Computed values

formula, symmetry, functional, result
orthorhombic PbCl2, -, r2SCAN+rVV10, mean electron mass 0.75 m_e
Na3ScU2N6, C2/m, DFT-r2SCAN, mean Bader charge (Na) 0.84 e; mean Bader charge (Sc) 1.92 e; mean Bader charge (U) 2.48 e; mean Bader charge (N) -1.57 e
Ti3Fe5, P4/mmm, DFT-r2SCAN, unscreened plasma energy of free electrons 4.35 eV; least unscreened plasma energy over polarisations 4.13 eV; lowest plasmon 9.63 eV; sunlight absorbed by an opaque piece 44 %; daylight through a 10 nm film 25 %; width of hyperbolic range 0.00 eV
La2MnPd3As4, P-4m2, DFT-r2SCAN, largest spin moment within a sphere 3.90 μB
La5Pb3P, P63/mcm, DFT-HSE06, calculated band gap with spin-orbit coupling 0.00 eV
Ba3Cu2Zn, P4/mmm, DFT-r2SCAN, interband ε2 (0.5 eV) 38; interband ε2 (0.75 eV) 11; interband ε2 (1 eV) 7.9; interband ε2 (1.25 eV) 11; interband ε2 (1.5 eV) 10; interband ε2 (2 eV) 5.8
CaSO4, P6422, DFT-r2SCAN, distance to the next valence band 0.13 eV
Ir3Ga, I4/mmm, DFT-r2SCAN, "electrons per atom (filled shells, Ir 5d) 7.9; band centre from the Fermi level (filled shells, Ir 5d) -3.59 eV; electrons per atom (filled shells, Ga 4s) 1.2; band centre from the Fermi level (filled shells, Ga 4s) -8.16 eV; electrons per atom (filled shells, Ga 4p) 2.3; band centre from the Fermi level (filled shells, Ga 4p) -5.13 eV"
Mg5MnSe6, C2/m, DFT-r2SCAN, shear modulus 45.3 GPa; Young's modulus 111 GPa; Poisson ratio 0.22; density 4.40 g/cm³; hydrostatic bulk modulus 67.2 GPa; universal anisotropy index 0.00
Y2Co5Zn5, Pmmm, DFT-r2SCAN, volume 15.0 Å³/atom
Cd8Te7Se, F-43m, r2SCAN+rVV10, field gradient Vzz (Se) 0.00 ×10²¹ V/m²
Ag2Au6Ga, Immm, DFT-r2SCAN, nearest neighbours (Au–Ga) 2.60 Å; nearest neighbours (Ag–Au) 2.81 Å
NaCuAlF6, C2/c, r2SCAN+U, site moments (Cu) 0.82 μB
ZrS, P63/mmc, DFT-r2SCAN, states at the Fermi level per eV per atom of its element (Zr 4d) 0.74; states at the Fermi level per eV per atom of its element (S 3p) 0.048
La5ON4, Immm, DFT-r2SCAN, shear modulus 69.4 GPa; Young's modulus 177 GPa; Poisson ratio 0.28; density 6.95 g/cm³; hydrostatic bulk modulus 131 GPa; universal anisotropy index 0.01
C16H10CdN4O4S2, P-1, DFT-HSE06, calculated band gap 3.69 eV